Computed values

## Na2Cu2F7 (space group C2/c)
HSE06 results
bandgap calculated with the HSE06 hybrid functional: 0.80 eV

## ThRhGa (space group P6̄2m, #189)
r2SCAN results
crystallographic density Dx: 11.02 g/cc
E_hull (compound itself excluded from the hull): -56 meV atom⁻¹
cohesive energy per atom: 5.69 eV/atom
D(EF): 0.59 per eV per atom

## Gd2UO4N (space group R3m)
the learned potential PET-OMATPES, at its own relaxed structure and not DFT's results
volume V after geometry optimisation with a machine-learned force field: 13.67 Å³/atom
MLFF-predicted E_form after MLFF relaxation: -3.289 eV/atom
energy relative to competing phases from a machine-learning potential at its own optimized geometries: 42 meV atom⁻¹

## K₂(BF₄)Cl (space group P4̄m2, #115)
r2SCAN results
crystallographic density Dx: 2.21 g/cc

## Sm2Ni3Zn (space group R-3m)
PBE results
cell volume per atom: 16.9 Å³/atom

## Y2RuZn3 (space group Cmcm)
r2SCAN results
cell volume per atom: 18.1 Å³/atom

## La₂Al₃I₁₂Br₃ (space group R3̄c, #167)
r2SCAN results
cell volume per atom: 39.6 Å³/atom

## Nb3BeB5 (space group P-62m)
PBE results
crystallographic density Dx: 6.62 g/cc
E_hull (compound itself excluded from the hull): -28 meV atom⁻¹
cohesive energy per atom: 6.95 eV/atom
D(EF): 0.24 per eV per atom

## Mg₂VN₃ (space group Cmc2₁, #36)
r2SCAN results
crystallographic density Dx: 3.27 g/cc
E_hull (compound itself excluded from the hull): -120 meV atom⁻¹
cohesive energy per atom: 4.90 eV/atom

## TlCdO₂Cl (space group P3̄m1, #164)
rev-vdW-DF2 results
energy of exfoliation: 13.0 meV Å⁻²
depth of the freestanding layer's conduction band minimum below the vacuum level: 7.64 eV

## Ba₂SrWO₆ (space group P2₁/c, #14)
r2SCAN results
magnetic moment: 0.00 Bohr magnetons per atom

## KFeF3 (space group Cmmm)
r2SCAN+U results
ΔEf: -2.79 eV/atom

## Fe₂CoPdN (space group P4/mmm, #123)
r2SCAN results
cell volume per atom: 11.2 Å³/atom

## LiFeP (space group P4/nmm, #129)
r2SCAN results
rigidity modulus: 44 GPa
E-modulus: 103 GPa

## Hf₂ZrN₄ (space group Cmcm, #63)
r2SCAN+rVV10 results
cell volume per atom: 11.9 Å³/atom

## ScRu₂ (space group Fd3̄m, #227)
PBE results
ΔEf: -0.33 eV/atom

## SrRu₆AlAs₃ (space group P6̄m2, #187)
PBE results
B0: 174 GPa

## Zr₂Co₃Be (space group R3̄m, #166)
r2SCAN results
cell volume per atom: 13.6 Å³/atom

## Ba₄N₂Te (space group P2/m, #10)
r2SCAN results
cell volume per atom: 34.2 Å³/atom

## chromium antimony trisulfide (space group Pnma, #62)
r2SCAN+rVV10 results
ΔEf: -0.71 eV/atom

## Mg₇Fe₃O₁₀ (space group P3̄m1, #164)
r2SCAN results
cell volume per atom: 9.7 Å³/atom

## Na₂CoO₂ (space group Pnma, #62)
r2SCAN results
maximum atomic magnetic moment μ_max: 2.16 μB
magnetisation μ0M: 0.00 T
energy of the lowest non-ferromagnetic order relative to the ferromagnetic state: -83.5 meV per magnetic atom

## LaBC5 (space group C2221)
r2SCAN results
crystallographic density Dx: 4.29 g/cc
E_hull (compound itself excluded from the hull): -18 meV atom⁻¹
cohesive energy per atom: 7.16 eV/atom
D(EF): 0.23 per eV per atom

## CrMoO3 (space group R-3)
HSE06 results
magnetic moment: 0.00 Bohr magnetons per atom